Simulation summary

HSEsol predicts that AgSbBr6 (space group R-3) has a ΔEf of -0.4 eV/atom.
r²SCAN+U gives Rb₂KMnF₆ (space group I4/m) a calculated energy gap of 1.9 eV.
DFT (PBE) predicts that TiVO₃ (space group R3c) has a mass per unit volume of 4.74 g/cm3, an energy relative to competing phases of 10 meV/atom and a crystal binding energy relative to isolated atoms of 6.62 eV/atom.
DFT (PBE) predicts that YRhIrSi₂ (space group P4/nmm) has a ΔEf of -1.1 eV/atom.